- amorphous In-Ga oxide (In:Ga = 1:1), O atom (bonded to 2 In and 1 Ga; 2.75 Å from the defect) at an O vacancy holding one H (charge +1; as H on metal; the missing O was bonded to 3 In and 1 Ga; nearest metals In at 2.0 Å, In at 2.1 Å, Ga at 2.4 Å, In at 2.6 Å and In at 3.8 Å): r2SCAN (remark: such values missed their lab check; a learned potential made the glass) ¹⁷O QCC (C_Q) 4.91 MHz, EFG asymmetry parameter η 0.52
- amorphous gallium zinc oxide with an atomic Ga:Zn ratio of 2:1, O atom (bonded to 2 Ga and 1 Zn at 1.83 to 2.00 Å), defect-free, quenched sample 4: LAK on r²SCAN geometries (remark: such values missed their lab check; a learned potential made the glass) ¹⁷O QCC (C_Q) 5.16 MHz
- amorphous gallium zinc oxide with an atomic Ga:Zn ratio of 1:5, O atom (bonded to 2 Ga and 2 Zn; 3.48 Å from the defect) at an O vacancy (charge +2; the missing O was bonded to 1 Ga and 2 Zn; nearest metals Ga at 1.8 Å, Zn at 2.1 Å, Zn at 2.5 Å, Zn at 3.2 Å and Zn at 3.6 Å): LAK on r²SCAN geometries (remark: such values missed their lab check; a learned potential made the glass) ¹⁷O QCC (C_Q) 2.29 MHz
- amorphous indium gallium oxide with an atomic In:Ga ratio of 1:5, O atom (bonded to 3 Ga; 3.49 Å from the defect) at an O vacancy with one H 4.1 Å away (charge +1; as H on metal; the missing O was bonded to 3 Ga; the metals nearest to the vacant site are Ga at 2.2 Å, Ga at 2.6 Å, Ga at 2.9 Å, Ga at 3.1 Å and Ga at 3.1 Å): r2SCAN (remark: such values missed their lab check; a learned potential made the glass) ¹⁷O QCC (C_Q) 6.44 MHz, EFG asymmetry parameter η 0.54
- amorphous oxide with a metal composition of In:Ga:Zn = 2:1:3, O atom (bonded to 1 In and 3 Zn at 1.99 to 2.16 Å), defect-free, quenched sample 6: r²SCAN with semicore states (remark: such values missed their lab check; a learned potential made the glass) ¹⁷O QCC (C_Q) 2.88 MHz
- amorphous indium zinc oxide with an atomic In:Zn ratio of 5:1, O atom (bonded to 3 In and 1 Zn; 3.84 Å from the defect) at interstitial H (charge -1; as H on metal; nearest metals In at 1.8 Å, In at 1.9 Å, In at 2.1 Å, Zn at 3.1 Å and In at 3.4 Å): r2SCAN (remark: such values missed their lab check; a learned potential made the glass; the structure isn't a minimum in HSE06; usually not the lowest form at this charge; the sign means little, as η is near 1) ¹⁷O QCC (C_Q) -1.89 MHz, EFG asymmetry parameter η 0.91
- amorphous gallium zinc oxide with an atomic Ga:Zn ratio of 1:2, O atom (bonded to 1 Ga and 3 Zn at 1.81 to 2.10 Å), defect-free, quenched sample 3: r²SCAN with semicore states (remark: such values missed their lab check; a learned potential made the glass) ¹⁷O QCC (C_Q) 3.34 MHz
- amorphous Ga-Zn oxide (Ga:Zn = 5:1), O atom (bonded to 2 Ga and 1 Zn at 1.86 to 1.87 Å), defect-free, quenched sample 7: LAK on r²SCAN geometries (remark: such values missed their lab check; a learned potential made the glass) ¹⁷O QCC (C_Q) 5.57 MHz
- amorphous oxide with a metal composition of In:Ga:Zn = 3:2:1, O atom (bonded to 1 In and 2 Ga; 1.73 Å from the defect) at an O vacancy holding one H (charge +1; as H on metal; the missing O was bonded to 1 In and 2 Ga; nearest metals Ga at 1.7 Å, Ga at 2.1 Å, In at 2.5 Å, Ga at 3.0 Å and Zn at 3.6 Å): HSE06 on r²SCAN geometries (remark: such values missed their lab check; a learned potential made the glass) ¹⁷O QCC (C_Q) 7.06 MHz
- amorphous oxide with a metal composition of In:Ga:Zn = 3:1:1, O atom (bonded to 2 In and 1 Ga; 3.48 Å from the defect) at interstitial H (charge -1; as a hydroxyl; nearest metals Ga at 2.4 Å, Ga at 2.4 Å, In at 3.0 Å, In at 3.0 Å and Zn at 3.3 Å): r2SCAN (remark: such values missed their lab check; a learned potential made the glass; metals trap two of the electrons, and in HSE06 such forms are almost never as stable as charge +1; includes a lasting rearrangement of the glass) ¹⁷O QCC (C_Q) 5.26 MHz, EFG asymmetry parameter η 0.60
- amorphous oxide with a metal composition of In:Ga:Zn = 1:4:1, O atom (bonded to 1 In and 2 Ga; 2.52 Å from the defect) (the lower in coupling of 2 such) at an O vacancy holding one H (charge -1; as H on metal; the missing O was bonded to 1 In and 2 Ga; nearest metals Ga at 1.8 Å, Ga at 2.0 Å, In at 2.5 Å, Zn at 3.3 Å and Ga at 3.4 Å): LAK on r²SCAN geometries (remark: such values missed their lab check; a learned potential made the glass; it may ionize in a larger cell; metals trap two of the electrons, and in HSE06 such forms are almost never as stable as charge +1) ¹⁷O QCC (C_Q) 4.46 MHz
- amorphous gallium zinc oxide with an atomic Ga:Zn ratio of 1:1, O atom (bonded to 2 Ga and 1 Zn; 2.91 Å from the defect) at an O vacancy (charge +2; the missing O was bonded to 3 Ga; nearest metals Ga at 1.8 Å, Ga at 2.2 Å, Ga at 2.5 Å, Zn at 2.9 Å and Zn at 3.8 Å): HSE06 on r²SCAN geometries (remark: such values missed their lab check; a learned potential made the glass; includes a lasting rearrangement of the glass) ¹⁷O QCC (C_Q) 3.75 MHz
- amorphous indium zinc oxide with an atomic In:Zn ratio of 2:1, O atom (bonded to 4 In; 3.78 Å from the defect) (the higher in coupling of 2 such) at interstitial H (charge -1; as a hydroxyl; nearest metals In at 2.4 Å, In at 2.7 Å, In at 2.7 Å, In at 2.8 Å and Zn at 2.8 Å): HSE06 on r²SCAN geometries (remark: such values missed their lab check; a learned potential made the glass; the structure isn't a minimum in HSE06; it may ionize in a larger cell; metals trap two of the electrons, and in HSE06 such forms are almost never as stable as charge +1) ¹⁷O QCC (C_Q) 2.68 MHz
- amorphous indium gallium oxide with an atomic In:Ga ratio of 2:1, O atom (bonded to 2 In and 1 Ga; 3.19 Å from the defect) at interstitial H (charge -1; as a hydroxyl; nearest metals Ga at 2.4 Å, In at 2.5 Å, In at 2.6 Å, In at 2.6 Å and In at 2.9 Å): HSE06 on r²SCAN geometries (remark: such values missed their lab check; a learned potential made the glass; it may ionize in a larger cell; metals trap two of the electrons, and in HSE06 such forms are almost never as stable as charge +1) ¹⁷O QCC (C_Q) 5.00 MHz
- amorphous indium gallium oxide with an atomic In:Ga ratio of 1:2, O atom (bonded to 2 In and 1 Ga; 3.96 Å from the defect) at an O vacancy (charge +2; the missing O was bonded to 2 In and 1 Ga; nearest metals In at 1.6 Å, Ga at 2.6 Å, In at 2.6 Å, Ga at 3.1 Å and Ga at 3.6 Å): LAK on r²SCAN geometries (remark: such values missed their lab check; a learned potential made the glass; includes a lasting rearrangement of the glass) ¹⁷O QCC (C_Q) 4.02 MHz
- amorphous oxide with a metal composition of In:Ga:Zn = 2:3:1, O atom (bonded to 1 In and 2 Ga at 1.84 to 2.25 Å), defect-free, quenched sample 7: r²SCAN with semicore states (remark: such values missed their lab check; a learned potential made the glass; the sign means little, as η is near 1) ¹⁷O QCC (C_Q) -5.47 MHz
- amorphous oxide with a metal composition of In:Ga:Zn = 3:1:2, O atom (bonded to 2 In and 2 Zn; 2.72 Å from the defect) at interstitial H (charge -1; as a hydroxyl; nearest metals Ga at 2.3 Å, Zn at 2.5 Å, In at 2.6 Å, In at 2.8 Å and Zn at 2.8 Å): LAK on r²SCAN geometries (remark: such values missed their lab check; a learned potential made the glass; it may ionize in a larger cell; metals trap two of the electrons, and in HSE06 such forms are almost never as stable as charge +1) ¹⁷O QCC (C_Q) -2.07 MHz
- a-In2O3, O atom (bonded to 3 In; 3.55 Å from the defect) at interstitial H (charge +1; as a hydroxyl; nearest metals In at 2.6 Å, In at 2.7 Å, In at 3.1 Å, In at 3.3 Å and In at 3.4 Å): r2SCAN (remark: such values missed their lab check; a learned potential made the glass; includes a lasting rearrangement of the glass) ¹⁷O QCC (C_Q) 6.08 MHz, EFG asymmetry parameter η 0.29
- amorphous oxide with a metal composition of In:Ga:Zn = 1:2:1, O atom (bonded to 2 In and 1 Ga at 1.83 to 2.12 Å), defect-free, quenched sample 7: LAK on r²SCAN geometries (remark: such values missed their lab check; a learned potential made the glass) ¹⁷O QCC (C_Q) 4.52 MHz
- amorphous In-Ga-Zn oxide (In:Ga:Zn = 2:1:2), O atom (bonded to 2 In and 1 Zn; 2.61 Å from the defect) at interstitial H (charge -1; as H on metal; nearest metals Zn at 1.6 Å, In at 2.1 Å, In at 2.6 Å, In at 3.0 Å and In at 3.4 Å): LAK on r²SCAN geometries (remark: such values missed their lab check; a learned potential made the glass; usually not the lowest form at this charge; the sign means little, as η is near 1) ¹⁷O QCC (C_Q) 5.14 MHz
- amorphous indium zinc oxide with an atomic In:Zn ratio of 1:3, O atom (bonded to 1 In and 3 Zn; 3.25 Å from the defect) (the higher in coupling of 2 such) at an O vacancy holding one H (charge +1; as H on metal; the missing O was bonded to 1 In and 3 Zn; nearest metals Zn at 2.0 Å, Zn at 2.1 Å, In at 2.4 Å, Zn at 2.8 Å and Zn at 3.4 Å): HSE06 on r²SCAN geometries (remark: such values missed their lab check; a learned potential made the glass) ¹⁷O QCC (C_Q) 3.38 MHz
- amorphous oxide with a metal composition of In:Ga:Zn = 2:1:1, O atom (bonded to 3 Ga; 3.51 Å from the defect) at an O vacancy (charge +2; the missing O was bonded to 2 Ga and 1 Zn; nearest metals Ga at 1.8 Å, Zn at 1.9 Å, Ga at 2.7 Å, Ga at 2.7 Å and Ga at 3.4 Å): LAK on r²SCAN geometries (remark: such values missed their lab check; a learned potential made the glass) ¹⁷O QCC (C_Q) 5.19 MHz
- a-Ga2O3, O atom (bonded to 4 Ga; 2.72 Å from the defect) at interstitial H (charge -1; as H on metal; nearest metals Ga at 1.6 Å, Ga at 2.0 Å, Ga at 2.7 Å, Ga at 2.9 Å and Ga at 2.9 Å): r2SCAN (remark: such values missed their lab check; a learned potential made the glass; usually not the lowest form at this charge) ¹⁷O QCC (C_Q) 2.87 MHz, EFG asymmetry parameter η 0.31
- amorphous oxide with a metal composition of In:Ga:Zn = 10:1:1, O atom (bonded to 4 In; 3.01 Å from the defect) at interstitial H (charge -1; as a hydroxyl; nearest metals In at 2.5 Å, In at 2.7 Å, In at 2.8 Å, Ga at 2.8 Å and Ga at 2.9 Å): LAK on r²SCAN geometries (remark: such values missed their lab check; a learned potential made the glass; it may ionize in a larger cell; metals trap two of the electrons, and in HSE06 such forms are almost never as stable as charge +1) ¹⁷O QCC (C_Q) -2.90 MHz
- amorphous indium zinc oxide with an atomic In:Zn ratio of 1:5, O atom (bonded to 4 Zn at 1.88 to 2.02 Å) (the lower in coupling of 2 such), defect-free, quenched sample 6: LAK on r²SCAN geometries (remark: such values missed their lab check; a learned potential made the glass; the sign means little, as η is near 1) ¹⁷O QCC (C_Q) -2.08 MHz
- InGaZnO4 in a low-density amorphous state at 5.24 g/cm³, O atom (bonded to 2 In and 1 Ga; 2.94 Å from the defect) at an O vacancy with one H 2.3 Å away (charge +1; as H on metal; the missing O was bonded to 1 In, 1 Ga and 1 Zn; the metals nearest to the vacant site are In at 2.1 Å, Zn at 2.4 Å, Ga at 3.3 Å, In at 3.5 Å and Zn at 3.7 Å): LAK on r²SCAN geometries (remark: such values missed their lab check; a learned potential made the glass; includes a lasting rearrangement of the glass) ¹⁷O QCC (C_Q) 4.95 MHz
- amorphous oxide with a metal composition of In:Ga:Zn = 1:3:6, O atom (bonded to 2 Ga and 1 Zn; 2.72 Å from the defect) at an O vacancy holding one H (charge -1; as H on metal; the missing O was bonded to 1 Ga and 3 Zn; nearest metals Ga at 1.8 Å, Zn at 2.0 Å, Zn at 2.0 Å, Zn at 2.6 Å and In at 3.3 Å): r2SCAN (remark: such values missed their lab check; a learned potential made the glass; it may ionize in a larger cell; metals trap two of the electrons, and in HSE06 such forms are almost never as stable as charge +1) ¹⁷O QCC (C_Q) 4.35 MHz, EFG asymmetry parameter η 0.46
- amorphous indium gallium oxide with an atomic In:Ga ratio of 3:1, O atom (bonded to 1 In and 2 Ga; 3.26 Å from the defect) at interstitial H (charge -1; as a hydroxyl; nearest metals In at 2.5 Å, In at 2.5 Å, In at 2.6 Å, In at 2.8 Å and In at 3.2 Å): LAK on r²SCAN geometries (remark: such values missed their lab check; a learned potential made the glass; metals trap two of the electrons, and in HSE06 such forms are almost never as stable as charge +1; includes a lasting rearrangement of the glass) ¹⁷O QCC (C_Q) 5.88 MHz
- amorphous oxide with a metal composition of In:Ga:Zn = 1:1:2, O atom (bonded to 2 In and 2 Zn; to 1 In and 3 Zn without the defect; 3.24 Å from the defect) at an O vacancy with one H 3.7 Å away (charge -1; as H on metal; the missing O was bonded to 2 Ga and 1 Zn; the metals nearest to the vacant site are Zn at 1.4 Å, In at 1.9 Å, Zn at 2.3 Å, Ga at 3.0 Å and Zn at 3.3 Å): r2SCAN (remark: such values missed their lab check; a learned potential made the glass; metals trap two of the electrons, and in HSE06 such forms are almost never as stable as charge +1) ¹⁷O QCC (C_Q) 4.13 MHz, EFG asymmetry parameter η 0.41